Ta7Mo (Pmmm); DFT (r2SCAN); mean Ta Bader volume 17.6 Å^3; mean Mo Bader volume 18.5 Å^3
CuClF10 (P21/c, monoclinic); r2SCAN+rVV10; mean Cu Bader volume 10.8 Å^3; mean Cl Bader volume 4.9 Å^3; mean F Bader volume 13.5 Å^3